Pd4AuZn5 (P4/mmm)
functional: DFT-r2SCAN
mean net atomic charge of Pd from Bader analysis: -0.48 e
mean net atomic charge of Au from Bader analysis: -0.56 e
mean net atomic charge of Zn from Bader analysis: 0.49 e

O₈TiV₃ (P1)
functional: r²SCAN+U
mean net atomic charge of Ti from Bader analysis: 2.35 e
mean net atomic charge of V from Bader analysis: 2.21 e
mean net atomic charge of O from Bader analysis: -1.12 e